Computed values

We ran r2SCAN molecular dynamics on the recoil ejection of S from the surface of (110) surface of copper, initially bare, with 16.7 sulfur atoms added per square nanometer (kick along the outward normal to the S atom, which has 4 S-Cu bonds to the surface and is outermost, 0.72 nm² cell at 0 K, one trajectory after a recoil of 5.734 eV) and found that its kinetic energy of S along the surface normal at t = 9.11 fs is 5.07 eV, its kinetic energy of S along the surface normal at t = 19.53 fs is 3.59 eV, its kinetic energy of S along the surface normal at t = 32.38 fs is 2.21 eV, its kinetic energy of S along the surface normal at t = 45.71 fs is 1.43 eV, its kinetic energy of S along the surface normal at t = 66.15 fs is 0.78 eV and its kinetic energy of S along the surface normal at t = 91.38 fs is 0.43 eV.